Computed values

* CoTiAs2O6 (P21/c): r2SCAN+U largest atomic moment 2.65 μB, magnetisation 0.00 T, lead of parallel spins over the best other order -1 meV per magnetic atom